{"compound": "WNbS4", "space_group": "Pm", "method": "r2SCAN+rVV10", "density [g/cm³]": 6.00, "energy above competing phases [meV/atom]": 14, "cohesive energy [eV/atom]": 5.64, "states at Fermi level [per eV per atom]": 0.36}
{"compound": "osmium disilicide (OsSi2)", "space_group": "Cmce", "method": "r2SCAN+rVV10", "density [g/cm³]": 9.71, "energy above competing phases [meV/atom]": -105, "cohesive energy [eV/atom]": 6.55, "measured": "density = 9.66 g/cm³ (orthorhombic, X-ray density, X-ray diffraction)"}
{"compound": "BiLaO2Br2", "space_group": "Cm", "system": "without spin polarization", "method": "r2SCAN+rVV10", "density [g/cm³]": 7.06, "cohesive energy [eV/atom]": 4.89}
{"compound": "Mg5SeS4", "space_group": "R-3m", "method": "DFT-r2SCAN", "density [g/cm³]": 3.01, "energy above competing phases [meV/atom]": 11, "cohesive energy [eV/atom]": 3.92}
{"compound": "terbium vanadate (TbVO4)", "space_group": "I4_1/amd", "method": "DFT-r2SCAN", "density [g/cm³]": 5.65, "energy above competing phases [meV/atom]": -211}
{"compound": "LaCu3Ga4O12", "space_group": "Im-3", "method": "DFT-r2SCAN", "density [g/cm³]": 6.70, "energy above competing phases [meV/atom]": 17, "cohesive energy [eV/atom]": 4.81}
{"compound": "Al2FeSc6", "space_group": "P-62m", "method": "DFT-r2SCAN", "density [g/cm³]": 3.30, "energy above competing phases [meV/atom]": 73, "cohesive energy [eV/atom]": 4.22, "states at Fermi level [per eV per atom]": 0.78}
{"compound": "eta-carbide-type Pt2Zr4O", "method": "DFT-r2SCAN", "density [g/cm³]": 10.41, "energy above competing phases [meV/atom]": 12, "cohesive energy [eV/atom]": 6.82, "states at Fermi level [per eV per atom]": 0.81}
{"compound": "Cd2Ge2As3N", "space_group": "C2", "method": "r2SCAN+rVV10", "density [g/cm³]": 5.93, "energy above competing phases [meV/atom]": 108, "cohesive energy [eV/atom]": 3.14, "states at Fermi level [per eV per atom]": 0.00}
{"compound": "TaGaMn2O6", "space_group": "R3", "method": "r2SCAN+U", "density [g/cm³]": 6.92, "energy above competing phases [meV/atom]": 43}
{"compound": "AlB2-type tantalum diboride", "space_group": "P6/mmm", "method": "r2SCAN+rVV10", "density [g/cm³]": 12.36, "energy above competing phases [meV/atom]": 58, "cohesive energy [eV/atom]": 7.68, "states at Fermi level [per eV per atom]": 0.31, "measured": "density = 12.38 g/cm³, cohesive energy = 502.9 kcal/mol (derived from the formation enthalpy)"}
{"compound": "InSrGeH", "space_group": "P3m1", "method": "r2SCAN+rVV10", "density [g/cm³]": 5.32, "energy above competing phases [meV/atom]": 2, "cohesive energy [eV/atom]": 3.26}
{"compound": "alpha-SnSe", "space_group": "Pnma", "method": "r2SCAN+rVV10", "density [g/cm³]": 6.04, "energy above competing phases [meV/atom]": -91, "cohesive energy [eV/atom]": 3.56, "measured": "density = 6.18 g/cm³ (orthorhombic distorted rock salt, 300 K), cohesive energy = 619 kJ/mol (heats of formation)"}
{"compound": "Hf3GaN2", "space_group": "P6_3/mmc", "method": "DFT-r2SCAN", "density [g/cm³]": 12.46, "energy above competing phases [meV/atom]": 51, "cohesive energy [eV/atom]": 6.73, "states at Fermi level [per eV per atom]": 0.37}
{"compound": "AlPd6Y2", "space_group": "C2/m", "method": "r2SCAN+rVV10", "density [g/cm³]": 8.85, "energy above competing phases [meV/atom]": 62, "cohesive energy [eV/atom]": 5.22, "states at Fermi level [per eV per atom]": 0.31}
{"compound": "RuTmP", "space_group": "Pnma", "method": "DFT-r2SCAN", "density [g/cm³]": 10.17, "energy above competing phases [meV/atom]": 67, "states at Fermi level [per eV per atom]": 0.36}
{"compound": "Li2Si", "space_group": "R-3m", "method": "r2SCAN+rVV10", "density [g/cm³]": 1.39, "energy above competing phases [meV/atom]": 39, "cohesive energy [eV/atom]": 2.92, "states at Fermi level [per eV per atom]": 0.17, "measured": "Li2Si (C2/m): density = 1.364 g/cm³"}
{"compound": "CuLa2Si3", "space_group": "Fmmm", "method": "DFT-r2SCAN", "density [g/cm³]": 5.49, "energy above competing phases [meV/atom]": -55, "cohesive energy [eV/atom]": 5.10, "states at Fermi level [per eV per atom]": 0.31}
{"compound": "YZrRu2", "space_group": "P4/mmm", "method": "DFT-r2SCAN", "density [g/cm³]": 8.63, "energy above competing phases [meV/atom]": -2, "cohesive energy [eV/atom]": 6.15, "states at Fermi level [per eV per atom]": 0.38}
{"compound": "Y2CoGe6", "space_group": "Fm-3m", "method": "DFT-r2SCAN", "density [g/cm³]": 6.66, "cohesive energy [eV/atom]": 4.26, "states at Fermi level [per eV per atom]": 0.606}
{"compound": "CrVO4-type aluminium phosphate", "method": "r2SCAN+rVV10", "density [g/cm³]": 3.53, "energy above competing phases [meV/atom]": 27, "cohesive energy [eV/atom]": 5.98, "measured": "AlPO4 (trigonal, P3121): density = 2.566 g/cm³ (293 K)"}
{"compound": "CuIn15Sb8P8", "space_group": "C2", "method": "r2SCAN+rVV10", "density [g/cm³]": 5.38, "energy above competing phases [meV/atom]": 61, "cohesive energy [eV/atom]": 3.16, "states at Fermi level [per eV per atom]": 0.23}
{"compound": "Ta2NdO6F", "space_group": "Imma", "method": "r2SCAN+rVV10", "density [g/cm³]": 7.27, "energy above competing phases [meV/atom]": 77}
{"compound": "Cs4VCl6", "space_group": "R-3c", "method": "r2SCAN+rVV10", "density [g/cm³]": 3.53, "energy above competing phases [meV/atom]": 34, "cohesive energy [eV/atom]": 3.64}